r²SCAN gives KMgBi (Pnma, #62) a shear modulus of 18 GPa and a Young's modulus of elasticity of 44 GPa.